First-principles data

crystal & symmetry & case & theory & theoretical band gap [eV] \\
\hline
GaAsSiTe & No. 156 & on the lattice of GaAsSiSe & PBEsol0 & 1.00 \\
Hg3ZnS3Se & No. 156 & on the lattice of Cd3ZnS3Se & GGA-PBEsol & 0.00 \\
cesium strontium hydride (Cs2SrH4) & No. 139 & on the lattice of Cs2CaH4 & AM05 & 2.64 \\
BaPbTi2O6 & Pmm2 & - & GGA-PBEsol & 2.02 \\